Calculated properties

Crystal	Case	Method	Remark	Result
TS for inward diffusion of S at Ta(110)	1.6 S atoms per nm², between the lowest-energy surface and subsurface (depth ≤ 2.15 Å) sites	rev-vdW-DF2	the saddle leads to a state with a displaced host atom	z(S) − z(top atoms of clean surface) -0.55 angstrom; nearest-neighbor S–Ta distance 2.29 angstrom; q_Bader(S) -1.36 e
TS geometry for migration of atomic sulfur into the Ti5Si3(0001) surface terminated by both Si and Ti	between the most favorable site in the first 2.15 Å below the surface and the most favorable one 2.15–4.3 Å down, 2.1 S atoms/nm²	rev-vdW-DF2	-	z(S) − z(top atoms of clean surface) -2.58 angstrom; nearest-neighbor S–Ti distance 2.22 angstrom; q_Bader(S) -1.24 e